Calculated properties

[r²SCAN] B2Na2S7 (No. 15): r2SCAN gap without the coupling = 2.71 eV
[r²SCAN] Pd8Y (No. 139): resistivity times mean free path along worst axis = 10.8 ×10⁻¹⁶ Ω m²
[r²SCAN] Cr3GaS5 (No. 1): energy above hull = 80 meV/atom, cohesive energy = 4.01 eV/atom, density = 3.74 g/cm³
[r²SCAN] C2GaInV4 (No. 187): mean interband ε2 from 800 to 2500 nm = 26
[r2SCAN+rVV10] C9H4Ag2N2O3 (No. 15): density = 2.66 g/cm³
[r2SCAN+rVV10] AuK3Se13 (No. 13): electron mass (at 3° from the normal to the ab plane) = 0.31 m_e, electron mass (at 3° from a) = 0.77 m_e, electron mass (along b) = 5.9 m_e
[r²SCAN] Cu2InSr2 (No. 15): interband ε2 (0.5 eV) = 82, interband ε2 (0.75 eV) = 51, interband ε2 (1 eV) = 38, interband ε2 (1.25 eV) = 31, interband ε2 (1.5 eV) = 21, interband ε2 (2 eV) = 12
[r²SCAN] Al4InLa5 (No. 123): width of hyperbolic range = 0.00 eV, mean interband ε2 from 800 to 2500 nm = 39
[r²SCAN] Al3SiY4 (No. 44): mean Bader charge (Y) = 1.46 e, mean Bader charge (Al) = -1.11 e, mean Bader charge (Si) = -2.52 e
[r2SCAN+U+rVV10] Br8Mn2Pt (No. 12): mean electron mass = 13.00 electron masses
[r²SCAN] Hf3Pt2Si3 (No. 63): plasma frequency = 3.36 eV, rms Fermi velocity = 4.49 ×10⁵ m/s, resistivity times mean free path = 20.8 ×10⁻¹⁶ Ω m², lowest plasma frequency = 2.86 eV, highest plasma frequency = 3.88 eV, resistivity times mean free path along best axis = 16.4 ×10⁻¹⁶ Ω m²
[r2SCAN+rVV10] F4Ti (No. 62): electrons per atom (filled shells, Ti 3d) = 1.7, band centre from the valence band top (filled shells, Ti 3d) = -2.59 eV, electrons per atom (filled shells, F 2p) = 5.5, band centre from the valence band top (filled shells, F 2p) = -1.58 eV